We ran DFT-LDA on monoclinic Au3Cu3Ni2 (P2/m, #10) and found that its energy of mixing from NiCu3 and NiAu3 in the R-3m structure is -20.55 meV/atom.
When monoclinic Au5CuNi2 (P2/m, #10) is calculated with GGA-PBEsol (remark: doubtful: it includes the strain energy of another functional's geometry), the energy of mixing from NiCu3 and NiAu3 in the R-3m structure is 12.67 meV/atom.